| Crystal | Space group | System | Functional | Remark | Result | experimental value |
|---|---|---|---|---|---|---|
| TiMoAl4 (110) surface | Imma | t_film = 8.2 Å | DFT-r2SCAN | - | avg. NN distance rNN 2.653 Å; extent of the slab's atomic coordinates along the surface normal 7.137 Å; separation of the closest pair of atoms 2.505 Å | - |
| ScSbSe3 | R3m | - | rVV10 | - | electron effective mass m* 0.43 m₀ | - |
| Pb2PdCl6 | P21/c | (001) surface, 8.1 Å film | rev-vdW-DF2 | doubtful: it includes the strain energy of another functional's geometry | γ_surf 0.25 J/m² | - |
| LaYS3 | P21/m | (100) surface, 15.6 Å film | HISS | - | electron affinity 4.12 eV | - |
| HfZr2S3Se3 | Cm | - | HSE06+D3 | - | mixing enthalpy with respect to Cm HfSSe and Cm ZrSSe -0.022 meV per atom | - |
| Sr2As (100) surface | I4/mmm | t_film = 4.8 Å | DFT-r2SCAN | - | avg. NN distance rNN 3.122 Å; extent of the slab's atomic coordinates along the surface normal 4.769 Å; separation of the closest pair of atoms 3.068 Å | - |
| Ca2Ag | I4/mcm | - | HSEsol+SOC | - | calculated Eg 0.00 eV | - |
| MgZn2N2 (10-11) surface | P-3m1 | t_film = 12.8 Å | HSEsol | - | E_vac − E_VBM 4.33 eV | - |
| CdC4N2H4Cl2 | C2/m | Te_{Cl} defect, 1 out of 4 | DD-r2SCANH | - | calculated occupied-unoccupied gap 2.959 eV; net μ_spin per cell 1 μB; maximum local spin moment 0.620 μB | - |
| MgTl2SiTe4 | I-42m | (100) surface, 4.2 Å film | DFT-r2SCAN | - | electron affinity 4.30 eV | - |
| Zr2Rh2Au (100) surface | P4/mbm | t_film = 3.7 Å | HISS | - | average DOS within approximately ±0.2 eV of the Fermi level 0.799 states/eV per atom | - |
| CsAgAu2Se2 | C2/m | neutral Ag vacancy, 36-atom cell, from the pure elements | PET-OMat-S+D3(BJ) (machine-learned potential) | doubtful: it relaxed to a cell whose proportions differ from the given one's by over 8% | defect formation enthalpy ΔHf 0.51 eV | - |
| stannite-type Cu2HgGeS4 | - | Pb_{Cu} defect, 1 out of 8 | r2SCAN+rVV10+SOC | - | calculated largest Eg near the Fermi energy 0.255 eV; calculated occupied-unoccupied gap 0.000 eV | undoped Cu2HgGeS4 (high-temperature orthorhombic, Pmn21): band gap = 1.6 eV |
| Ti4Pt4Ge3Si | R3m | - | DFT-HSE06 | - | calculated largest Eg near the Fermi energy 1.652 eV; calculated occupied-unoccupied gap 1.652 eV | - |
| LaBiO4 | P21/c | S substituting for O (site 4 of 4), 1 in 16 | DFT-HSE06 | - | calculated largest Eg near the Fermi energy 1.957 eV; calculated occupied-unoccupied gap 1.870 eV | - |
| Al2GeTe | I-42d | - | DFT-HSE06 | - | calculated Eg 1.65 eV | - |
| Ta2Pd3 | I4/mmm | - | DFT-PBEsol | - | formation energy from the elements -0.35 eV/atom | - |
| Ca2CoTeO6 | P2_1/c | - | DFT-PBEsol | - | compression modulus 148 GPa | - |
| BaPb3 | R-3m | - | DFT-PBEsol | - | V/N 32.4 Å^3/atom | - |
| Ti2InN (10-10) surface | P6_3/mmc | t_film = 13.2 Å | DFT-HSE06 | - | electron work function 3.60 eV | - |
| Ta4Nb3 (0001) surface | R-3m | t_film = 6.6 Å | DFT-HSE06 | - | average DOS within approximately ±0.2 eV of the Fermi level 0.845 states/eV per atom | - |
| CaScGa | P4/nmm | neutral Ca vacancy, 24-atom cell | DFT-HSE06 | - | average DOS within approximately ±0.4 eV of the Fermi level 0.627 states/eV per atom | - |
| WMoS2Te2 | - | two-dimensional crystal | HISS | - | calculated largest Eg near the Fermi energy 1.610 eV; calculated occupied-unoccupied gap 1.610 eV | - |
| InAl3N4 | P2_1 | P_{N} defect (site 1 of 4), 1 out of 16 | DFT (LDA) | - | calculated largest Eg near the Fermi energy 2.233 eV; calculated occupied-unoccupied gap 2.233 eV | - |
| PbB2Se4 | I422 | - | GW (G0W0@r2SCAN) | - | calculated minimum direct band gap 2.344 eV | - |
| wurtzite-derived Zn3MoN4 | - | S_{N} defect (site 2 of 3), 1 out of 16 | HISS | - | calculated occupied-unoccupied gap 1.981 eV; net μ_spin per cell 1 μB; maximum local spin moment 0.500 μB | - |
| W2PtPd3 | Pmm2 | - | DFT-HSE06 | - | average DOS within approximately ±0.2 eV of the Fermi level 0.422 states/eV per atom | - |
| RuIr3 | Pm-3m | neutral B interstitial, 32-atom cell | DFT-HSE06 | - | average DOS within approximately ±0.4 eV of the Fermi level 0.680 states/eV per atom | - |
| RaCuB2O5 | C2 | Cr_{Cu} defect, 1 out of 6 | DFT-HSE06 | doubtful | calculated largest Eg near the Fermi energy 2.480 eV | - |
| Cu3Au-type TiIr3 | - | - | DFT-r2SCAN | - | average DOS within approximately ±0.4 eV of the Fermi level 0.703 states/eV per atom | - |
| MgWRh6 | P4/mmm | Al substituting for Mg, 1 in 4 | DFT-HSE06 | doubtful: it includes the strain energy of another functional's geometry | substitution energy E_sub -1.31 eV | - |
| CePdAl3 | I4mm | - | DFT-PBEsol | doubtful: the average over energy may be far from the value at the Fermi level itself, and can even change the other way | average DOS within approximately ±0.4 eV of the Fermi level 2.548 states/eV per atom | - |